At the scalar-relativistic ωB97M-V level, the Pt + Bi system (two neutral atoms in free space) (lowest-energy state found, with respect to the isolated atoms) (remark: not checked against measurements) shows an interaction potential at an internuclear distance of 1 Å of 398.7 eV and an interaction potential at an internuclear distance of 1.1 Å of 255.6 eV.
According to scalar-relativistic ωB97M-V, the Co + Os system (two neutral atoms in free space) (lowest-energy state found, with respect to the isolated atoms) (remark: not checked against measurements) has an interaction potential at an internuclear distance of 0.8 Å of 401.8 eV and an interaction potential at an internuclear distance of 0.9 Å of 231.9 eV.